Computed values

Calculations on rhombohedral barium metatitanate with DD-r²SCANH with spin-orbit coupling yield a DD-r²SCANH E_g(min. direct) − E_g(fundamental) of 0.31 eV.
With DD-r²SCANH with spin-orbit coupling, we obtain for δ-diyttrium trisulfide [P2_1/m] a DD-r²SCANH E_g(min. direct) − E_g(fundamental) of 0.00 eV.
Calculations on Sr2NbO3N [Immm] with DD-r²SCANH with spin-orbit coupling yield a DD-r²SCANH E_g(min. direct) − E_g(fundamental) of 0.00 eV.
With DD-r²SCANH with spin-orbit coupling, we obtain for chalcopyrite CuGaTe2 [I-42d] a DD-r²SCANH E_g(min. direct) − E_g(fundamental) of 0.00 eV.
Calculations on cesium dibromoiodate(I) [R-3m] with DD-r²SCANH with spin-orbit coupling yield a DD-r²SCANH E_g(min. direct) − E_g(fundamental) of 0.29 eV.
With DD-r²SCANH with spin-orbit coupling, we obtain for Li2AgSb [F-43m] a DD-r²SCANH E_g(min. direct) − E_g(fundamental) of 0.00 eV.
Calculations on LiScMg2Sn2 [P-4m2] with DD-r²SCANH with spin-orbit coupling yield a DD-r²SCANH E_g(min. direct) − E_g(fundamental) of 0.27 eV.
Calculations on Na2MgSiO4 [Pc] with DD-r²SCANH yield a DD-r²SCANH E_g(min. direct) − E_g(fundamental) of 0.11 eV.
Calculations on Si3P2 [P3m1] with DD-r²SCANH yield a DD-r²SCANH E_g(min. direct) − E_g(fundamental) of 1.35 eV.
Calculations on Na3AuTe2 [Ibam] with DD-r²SCANH with spin-orbit coupling yield a DD-r²SCANH E_g(min. direct) − E_g(fundamental) of 0.34 eV.
Calculations on LiAuAl2Te4 [I-4] with DD-r²SCANH with spin-orbit coupling yield a DD-r²SCANH E_g(min. direct) − E_g(fundamental) of 0.00 eV.
With DD-r²SCANH with spin-orbit coupling, we obtain for hexagonal lanthanum oxysulphide [P-3m1] a DD-r²SCANH E_g(min. direct) − E_g(fundamental) of 0.32 eV.
With DD-r²SCANH with spin-orbit coupling, we obtain for IrSi3P3 [P1] a DD-r²SCANH E_g(min. direct) − E_g(fundamental) of 0.61 eV.
With DD-r²SCANH with spin-orbit coupling, we obtain for Rb2LiTeI [P4/nmm] a DD-r²SCANH E_g(min. direct) − E_g(fundamental) of 0.00 eV.
With DD-r²SCANH with spin-orbit coupling, we obtain for Lu3InGe4O14 [R-3m] a DD-r²SCANH E_g(min. direct) − E_g(fundamental) of 0.13 eV.
Calculations on CdHSI [Pmn2_1] with DD-r²SCANH with spin-orbit coupling yield a DD-r²SCANH E_g(min. direct) − E_g(fundamental) of 0.13 eV.
Calculations on Ca4N2IBr [R-3m] with DD-r²SCANH with spin-orbit coupling yield a DD-r²SCANH E_g(min. direct) − E_g(fundamental) of 0.22 eV.
With DD-r²SCANH with spin-orbit coupling, we obtain for CsYZnSe3 [Cmcm] a DD-r²SCANH E_g(min. direct) − E_g(fundamental) of 0.08 eV.
With DD-r²SCANH, we obtain for vanadium dioxide fluoride [Cc] a DD-r²SCANH E_g(min. direct) − E_g(fundamental) of 0.00 eV.
Calculations on wolframite-type indium orthoniobate with DD-r²SCANH with spin-orbit coupling yield a DD-r²SCANH E_g(min. direct) − E_g(fundamental) of 0.13 eV.
Calculations on CaLu2H4O2 [Imm2] with DD-r²SCANH with spin-orbit coupling yield a DD-r²SCANH E_g(min. direct) − E_g(fundamental) of 0.00 eV.
With DD-r²SCANH, we obtain for S3O8 [P1] a DD-r²SCANH E_g(min. direct) − E_g(fundamental) of 0.22 eV.
Calculations on K2BrCl5 [P21/m] with DD-r²SCANH with spin-orbit coupling yield a DD-r²SCANH E_g(min. direct) − E_g(fundamental) of 0.00 eV.
With DD-r²SCANH with spin-orbit coupling, we obtain for indium oxide iodide [Pmmn] a DD-r²SCANH E_g(min. direct) − E_g(fundamental) of 0.13 eV.